Calculated properties

formula, space group, system, experimental value, method, result
Ba2SnGeF12, R-3, no spin, -, r2SCAN, density 5.08 g/cm³; cohesive energy 4.69 eV/atom
LaAl₂Ge₂, #164, -, -, r2SCAN, formation energy -0.55 eV per atom
niobium(II) oxide (NbO), #221, -, -, r2SCAN, shear modulus 159 GPa; Young's modulus 395 GPa
Sr₂Zr₃O₈, #12, -, -, "the study of doping limits (r2SCAN, against HSE06's band edges)", p-type doping limit above the valence-band top 1.57 eV; n-type doping limit below the conduction-band bottom -0.19 eV
ReTeSe, F-43m, (100) surface, -, r2SCAN, surface energy 0.55 J/m²
thortveitite-type erbium pyrosilicate, -, -, "density = 5.81 g/cm³ (type C (monoclinic), powder, X-ray density)", r2SCAN, density 5.97 g/cm³; energy above competing phases -24 meV/atom
Mg₂GeS₄, #62, -, -, r2SCAN, magnetic moment 0.00 μB per atom
Ni₅Pd₇, #12, -, -, r2SCAN, elongation of the equilibrium shape 1.01; flatness of the equilibrium shape 1.04; share of the equilibrium shape on its main form of face 35 %; mean surface energy of the equilibrium shape 1.63 J/m²; formation energy of a 5 nm particle 0.192 eV per atom; sphericity of the equilibrium shape 0.92